[r2SCAN] Cd2BaP2 (space group I4/mmm): enthalpy of formation = -0.66 eV/atom